{"compound": "Sc5AsTe5", "space_group": "#12", "system": "(001) face, terminated by half a layer of Te, with Te and Sc beneath", "method": "r²SCAN+rVV10", "average surface stress (fxx + fyy)/2 (positive in tension) [N/m]": 0.7}
{"compound": "BaMo3O10 (barium trimolybdate)", "space_group": "#14", "system": "La atom occupying a Ba lattice site", "method": "r²SCAN with HSE06 band edges", "remark": "further charges may be stable", "unpaired-spin count for q = +1": 0.00, "unpaired-spin count for q = 0": 1}